Formula; Space group; System; Theory; Remark; Result
a-InGaZnO4 (6.9 OH/nm²); -; band of the antisymmetric C-H stretch of CH3 bonded to Si (6 modes per cell) at the reacting site after the step O-H* + SiMe3(NMe2) → O-SiMe3* + HNMe2, 1.2 nm² cell; DFT (PBEsol); "not checked against measurements; one small patch, and a learned potential made the glass; the product may have lower forms"; surface-normal component of the infrared intensity per cell 11 km/mol
breaking of the Ti-O bond in a cluster model of TiO2, Ti(OH)3-OTi(OH)3, on reaction with HF in the aqueous phase; -; 1 further explicit water, etchant at 1 mol/L, a path on which the metal first binds the new group; PBE0-D3(BJ)/SMD//B3LYP-D4; "this method missed its lab check; the change with temperature is unreliable; the metal has fewer neighbors than in many solids, so may react far more easily than its film; the metal may hold too few waters; ωB97M-V's barriers on metals are below measured ones; forms with a further bridge, which can be much lower, were left out"; log10 of the pseudo-first-order Eyring rate constant per bond in s⁻¹ at 80 °C and 1 mol/L etchant 4.1
amorphous mixed oxide of indium, gallium and zinc in the atomic proportions 1:2:1; -; "Ga atom (bonded to 4 O; 3.77 Å from the defect) at an O vacancy (charge 0; the missing O was bonded to 2 In and 1 Ga; nearest metals Zn at 1.5 Å, Ga at 1.8 Å, In at 2.2 Å, In at 2.4 Å and In at 3.7 Å)"; DFT (r2SCAN); "such values missed their lab check; a learned potential made the glass; the sign means little, as η is near 1"; "⁷¹Ga quadrupole coupling C_Q (eQV_zz/h) -10.7 MHz; asymmetry η_Q of the quadrupole coupling tensor 0.91"
NO adsorbed on the Hf/N termination of HfN(100); -; -; RPBE//rev-vdW-DF2; the same calculation in rev-vdW-DF2 missed its lab check; "adsorption energy, with more negative values meaning stronger binding -2.39 eV; E_form (ref. NH3(g), H2O(g), H2(g)) 1.70 eV"
amorphous mixed oxide of indium, gallium and zinc in the atomic proportions 3:2:1; -; "O atom (bonded to 2 In and 2 Ga; to 1 In and 2 Ga without the defect; 2.43 Å from the defect) at an O vacancy holding one H (charge -1; as H on metal; the missing O was bonded to 1 In, 1 Ga and 2 Zn; nearest metals Ga at 1.8 Å, Zn at 1.8 Å, In at 2.4 Å, Zn at 2.4 Å and Ga at 2.6 Å)"; DFT (r2SCAN); "such values missed their lab check; a learned potential made the glass; it may ionize in a larger cell; metals trap two of the electrons, and in HSE06 such forms are almost never as stable as charge +1"; "¹⁷O quadrupolar coupling constant C_Q -4.13 MHz; asymmetry η_Q of the quadrupole coupling tensor 0.53"
α-cristobalite SiO2(101) with a surface Cl concentration of 4.9 × 10¹⁴ atoms/cm²; -; etch step (*O)3SiCl + HCl(g) + H2O(g) → (*O)2SiCl2 + *OH + H2O(g) (HCl breaking the Si-O back bond, with H2O as the proton's relay), 1.63 nm² cell; r2SCAN+rVV10; charges from the smooth valence density; "Bader effective charge of the reacting Si atom at the reaction's saddle point 3.08 e; Bader effective charge of the reacting Cl atom at the reaction's saddle point -0.73 e"
the reactant complex of the gas-phase protolysis CoCl2 + HN(CH3)2 → Co(N(CH3)2)Cl + HCl; -; quartet; ωB97X-D3(BJ); -; "entropy relative to the separated reactants at 298 K and 1 bar -140.6 J/(mol K); sum of Hirshfeld atomic charges Σq over the fragment from reactant 1 -0.30 e; total spin population on the atoms of the first reactant 2.91"
hydroxylated α-Al2O3(0001) surface with 15.3 bridging OH groups per nm²; -; "O atom (in a molecule with no bond to the surface; bonded to C; accepting 2 H bonds from O) of intact adsorbed tBuCOOH, coverage 0.73 per nm²"; PBEsol ΔSCF on r2SCAN+rVV10 geometries; not checked against measurements; core-level O 1s binding-energy shift (relative to O bonded to C in gaseous tBuCOOH) -1.48 eV
Mo(CH2CHCH2)Cp(CO)2 adsorbed on Mo(110) precovered with 9.1 CO per nm²; -; 1.75 nm² cell; rev-vdW-DF2; -; "net Bader charge of the adsorbate -1.99 e; change in surface work function after adsorption -0.89 eV; harmonic ν_max of the adsorbate 3174 cm-1"
non-crystalline Ga2O3; -; "Ga atom (bonded to 4 O; 2.35 Å from the defect) at interstitial H (charge +1; as a hydroxyl; nearest metals Ga at 2.3 Å, Ga at 2.3 Å, Ga at 2.5 Å, Ga at 2.5 Å and Ga at 3.1 Å)"; HSE06 on r2SCAN geometries; "such values missed their lab check; a learned potential made the glass"; ⁷¹Ga quadrupole coupling C_Q (eQV_zz/h) 20.5 MHz
Rh(EtCp)(cod) adsorbed on Rh(211) precovered with 7.3 CO per nm²; -; 1.78 nm² cell, cod: 1,5-cyclooctadiene; r2SCAN+rVV10//rev-vdW-DF2; "the same calculation in rev-vdW-DF2 missed its lab check on clean surfaces; the slab's lower magnetic state isn't used"; adsorption energy, with more negative values meaning stronger binding -2.74 eV
beta-trisilicon tetranitride; P6_3/m; defect pair of a substitutional B impurity at the Si site and Si on the N site, charge +1, spin 1/2, on the N site with 3 Si at a mean 1.73 Å, about C1 symmetry, nucleus: N with 1 B at 1.55 Å and 2 Si at 1.74 to 1.75 Å, 2.54 Å from the atom with the most spin; DD-PBE0 on HSE06 geometries; -; "isotropic ¹⁴N hfcc 21.9 MHz; nitrogen-14 anisotropic hyperfine parameter (A∥ − a)/2 6.32 MHz; ¹⁴N nuclear quadrupole coupling constant -2.00 MHz; Voronoi spin population of the atom 0.120 electrons"
Si3N4/Al0.25Ga0.75N (polar faces); -; "interstitial H (charge -1; 0.9 Å into the amorphous Si3N4 from the interface at the metal face (0001) of Al0.25Ga0.75N; nearest its centre are H at 0.0 Å, Ga at 1.5 Å and H at 2.0 Å) in a stack"; PBEsol on HSE06 geometries; "atoms' shifts narrowly missed their lab check; one small model of the interface; a bond of the stack has broken"; "defect-induced N 1s core-level binding-energy shift without final-state effects, for an individual atom 3.0 Å from the defect centre -0.43 eV; defect-induced N 1s XPS binding energy shift in the initial-state approximation for the one atom of the lower-valued of 2 types located 3.1 Å from the center of the defect -0.52 eV; initial-state N 1s core-electron binding energy shift (ΔCEBE) induced by the defect on one atom lying 3.1 Å from its centre, the higher in value of 2 classes at that radius -0.44 eV; defect-induced Ga 2p core-level binding-energy shift without final-state effects, for an individual atom 3.2 Å from the defect centre -0.29 eV; defect-induced N 1s core-level binding-energy shift without final-state effects, for an individual atom 3.2 Å from the defect centre -0.44 eV; defect-induced Si 2p core-level binding-energy shift without final-state effects, for an individual atom 3.2 Å from the defect centre -0.32 eV"
La,Ta co-doped antipolar orthorhombic Pbca ZrO2 with 6.25% La and 6.25% Ta on the cation sites; -; clamped to the polar phase's (001) plane at 0% biaxial strain, in its own lowest orientation, one quasi-random Zr28La2Ta2O64 cell; DFT (LDA); not checked against measurements; calculated band-gap energy (counting any defect levels) 3.5 eV
shorted metal/ferroelectric/metal capacitor with P4mm PbTiO3 (001) on SrO-ended SrRuO3(001) (bottom) and under SrO-ended SrVO3(001) (top); -; 17 cation planes thick, ending in TiO2, cubic perovskite SrRuO3 and cubic perovskite SrVO3 strained to fit the film, abrupt single-domain model, polarized away from the top interface, reached by spontaneous reversal from the opposite polarity, planes counted from the interface that the polarization points away from; r2SCAN+rVV10; not checked against measurements; "polar cation–anion off-centring along the film normal in cation layer 13 0.22 Å; polar cation–anion off-centring along the film normal in cation layer 14 0.27 Å; polar cation–anion off-centring along the film normal in cation layer 15 0.22 Å; polar cation–anion off-centring along the film normal in cation layer 16 0.27 Å; polar cation–anion off-centring along the film normal in cation layer 17 0.18 Å"
interstitial H in amorphous In-Sn-Zn oxide (In:Sn:Zn = 4:1:1); -; 150-atom sample no. 1; HISS + transition-state theory with r2SCAN prefactors; "a learned potential made the glass; the activation energy is too high, to judge by measurements on In-Ga-Zn oxides"; "common logarithm of the defect's diffusion coefficient in cm² s⁻¹, charge state +1, 100 °C -18.0; common logarithm of the defect's diffusion coefficient in cm² s⁻¹, charge state +1, 200 °C -14.3; common logarithm of the defect's diffusion coefficient in cm² s⁻¹, charge state +1, 300 °C -12.0; common logarithm of the defect's diffusion coefficient in cm² s⁻¹, charge state +1, 400 °C -10.4"
a-Ga-Zn-O (cation ratio Ga:Zn = 5:1); -; O atom (neighbours Ga at 1.89 Å (which has 4 O), Ga at 1.92 Å (4 O), Ga at 1.97 Å (6 O), Zn at 2.07 Å (6 O)), defect-free, quenched sample 3; LAK ΔSCF on r2SCAN geometries; "not checked against measurements; a learned potential made the glass"; ΔBE(O 1s) relative to the O mean in the defect-free film 0.44 eV
distorted cubic TaN(100) without adsorbates; -; "surface Ta atom (bonded to 5 N, and to Cl and Ta of the adsorbate; 0.5 Å below the adsorbate-free surface's top heavy atom; one of 2 alike) beside intact adsorbed TaCl5, coverage 0.65 per nm²"; RPBE ΔSCF on r2SCAN+rVV10 geometries; "its lab check passed, but had no case like this; the thin slab distorts; the surface is metastable, as it has a lower form; the slab is probably too thin, so it may be 0.4 eV off; its calibration, in a metal, may not carry over"; Ta 4f7/2 core-level binding energy (CLBE, Fermi-level reference, aligned to one measured peak) 23.73 eV
shorted Rh(110)/t-HfO2(100) (P42/nmc)/Rh(110) capacitor; -; 8 cation planes thick, clamped to the polar phase's lattice, pseudocubic indices, fourfold axis in the plane along the polar phase's long axis, fcc Rh strained to fit the film, abrupt single-domain model, at the wider of its two interfaces; r2SCAN+rVV10; "not checked against measurements; the film reconstructed here"; "N_contacts/A for O(film)–Rh(electrode) 7.6 per nm²; shortest O(film)–Rh(electrode) distance 2.00 Å; mean contact distance between the film's oxygen and the electrode's rhodium atoms 2.04 Å; N_contacts/A for Hf(film)–Rh(electrode) 16.6 per nm²; shortest Hf(film)–Rh(electrode) distance 2.85 Å; mean contact distance between the film's hafnium and the electrode's rhodium atoms 3.23 Å"
Co transport along the coincidence interface of Cu(111) with SiO2(0001) (α-quartz, O-terminated); -; matched at 4:1 surface cells, rotated by 0°, SiO2 strained by 2.8% and 2.8%; DFT (PBEsol); "the same calculation in r2SCAN missed its lab check; an idealized interface"; "E_m of the substitutional Co–Cu vacancy pair along [-101] 1.52 eV; E_m of the substitutional Co–Cu vacancy pair along [1-21] 1.52 eV; E_m(Co_i) along [1-21], interstitial or interstitialcy 0.70 eV"
amorphous mixed oxide of indium, gallium and zinc in the atomic proportions 1:4:1; -; "Ga atom (bonded to 4 O; 3.61 Å from the defect) at an O vacancy (charge 0; the missing O was bonded to 1 In and 3 Ga; nearest metals Ga at 1.5 Å, Ga at 2.0 Å, Ga at 2.4 Å, In at 2.5 Å and Ga at 3.2 Å)"; HSE06 on r2SCAN geometries; "such values missed their lab check; a learned potential made the glass"; ⁷¹Ga quadrupole coupling C_Q (eQV_zz/h) 28.6 MHz
N3≡Ga• dangling bond near the SiO2/GaN(1-100) interface; -; 0.7 Å into the GaN from interface 2, total charge +1, reaction: Ga-H + H on an anion → bare Ga + H2; HISS; "one path at one site in one model; not checked against measurements"; "saddle-point energy referenced to the lone neutral dangling bond, a free H2 molecule and a hole at the GaN VBM -3.00 eV; final-state energy minus the summed energies of the lone neutral dangling bond, gas-phase H2 and a hole at the GaN valence band edge -3.35 eV"
wurtzite Zn0.67Mg0.33O with Sc on 8.33% of the cation sites and compensating vacancies on 4.17% of the cation sites; -; stress-free, one quasi-random Zn26Mg16Sc4O48 cell, uniform polarization reversal through the layered hexagonal structure; DFT (r2SCAN); -; P_sp (half the switching charge along c) 66.0 μC cm⁻²
NH3-assisted aqueous-phase reaction GeH(GeH3)(OH)-GeH3 + H2O (Ge–Ge cleavage, Ge cluster model); -; 3 further explicit waters, etchant at 1 mol/L, associative path; ωB97M-V/SMD//B3LYP-D4; this method missed its lab check; "ΔE_elec of the reactant complex vs. separated reactants -38.2 kJ mol⁻¹; electronic energy of TS1 (Ge–O bond formation and H transfer) relative to the separated reactants 1.5 kJ mol⁻¹; electronic energy of the first intermediate (adduct) relative to the separated reactants -4.5 kJ mol⁻¹; electronic energy change from the separated reactants to the second transition state, in which the Ge–Ge bond is cleaved 39.4 kJ mol⁻¹; relative electronic energy of the second intermediate (bond cleaved, new group at the center, separated reactants set to zero) 18.8 kJ mol⁻¹; electronic energy of TS3 (H transfer) relative to the separated reactants 62.8 kJ mol⁻¹"
a-In-Zn-O (cation ratio In:Zn = 2:1); -; In atom (bonded to 5 O at 2.09 to 2.15 Å), defect-free, quenched sample 6; DFT (r2SCAN); "such values missed their lab check, which had only other elements; a learned potential made the glass"; "C_Q(¹¹⁵In) 133 MHz; asymmetry η_Q of the quadrupole coupling tensor 0.49"
gas-phase ligand exchange Cu(dmap)2 + AlH(CH3)2 → CuH(dmap) + Al(dmap)(CH3)2; -; dmap: 1-dimethylamino-2-propoxide; ωB97X-D3(BJ); -; "length of the newly formed Cu–H bond in the first product 1.52 Å; Mayer bond order of the new Cu-H bond in the first product 0.94; Hirshfeld partial charge on the Cu atom of the first product 0.47 e; Al–O internuclear separation for the new bond in the second-listed product 1.76 Å; Mayer bond order of the new Al-O bond in the second product 1.43; q(Al) (Hirshfeld, second product) 0.46 e"
m-hafnium dioxide; -; defect pair of a substitutional Ba impurity at the Hf site and the H interstitial, in its lowest form at each charge; DFT (r2SCAN); not checked against measurements; "trace of the relaxation volume tensor for q = -1, E_F at the VBM 19.9 Å3; trace of the relaxation volume tensor for q = -1, E_F at the CBM 19.0 Å3; biaxial strain coefficient of the formation energy ((001) plane, tensile strain positive) in charge state -1, Fermi energy at the valence-band maximum -441 meV/%; dE^f/dε under [100] uniaxial tension, charge state -1, E_F = E_V -167 meV/%"
gas-phase reaction Cu(iPrNC(CH3)NiPr) + TiCl4 ⟶ CuCl + Ti(iPrNC(CH3)NiPr)Cl3; -; iPr-amd: N,N'-diisopropylacetamidinate; PW6B95-D3(BJ)//ωB97X-D3(BJ); not checked against measurements; ΔH of reaction at 298 K -77.2 kJ mol⁻¹
anatase titania; I4_1/amd; defect pair of a substitutional Al impurity at the Ti site and a substitutional F impurity at the O site, charge +1, spin 1/2, about C1 symmetry, nucleus: O with 3 Ti at 1.92 to 1.99 Å, 2.73 Å from the atom with the most spin; PBEsol on HSE06 geometries; a lower, rearranged state exists; "isotropic part of the ¹⁷O hyperfine tensor -6.34 MHz; anisotropic ¹⁷O hyperfine coupling constant b (A∥ = a + 2b) -9.67 MHz; ¹⁷O nuclear quadrupole coupling e²Qq/h -1.06 MHz; Voronoi spin population of the atom 0.062 electrons"
RuSi; Pm-3m; interstitial O next to a vacancy of Si; PBEsol + defect scattering theory; not checked against measurements; dρ_0/dc (c → 0) 42.7 μΩ cm per at.%
(Zn, W) co-doped layered hexagonal GaN with 37.5% Zn and 12.5% W on the cation sites, layers held flat; -; stress-free, one quasi-random Ga24Zn18W6N48 cell; r2SCAN+rVV10; "not checked against measurements; an electronic state is unsure"; "lattice parameter a 3.348 Å; c-axis lattice parameter 4.753 Å"
amorphous In-Ga-Zn oxide (In:Ga:Zn = 2:1:2); -; "Ga atom (bonded to 4 O; 2.93 Å from the defect) at an O vacancy holding two H (charge +2; as one H on metal and a hydroxyl; the missing O was bonded to 1 In, 1 Ga and 1 Zn; nearest metals Ga at 1.7 Å, In at 2.3 Å, Zn at 2.4 Å, In at 3.3 Å and Zn at 3.4 Å)"; DFT (r2SCAN); "not checked against measurements; a learned potential made the glass; without the cell's charged background, about 0.2 eV higher per unit of positive charge; with the core hole its sign may differ"; "initial-state ΔBE(Ga 1s) vs. the Ga mean in the defect-free film -0.06 eV; initial-state contribution to the Ga 1s binding energy shift, referenced to the same atom with no defect present 0.14 eV"